Computed values

ordered Cs0.75Rb0.25Cl (Pm-3m) | DFT (PBEsol) | ω_max(Γ) of the simulation cell 117.0 cm⁻¹ | mixing energy relative to CsCl and RbCl in the Fm-3m structure 7.627 meV per atom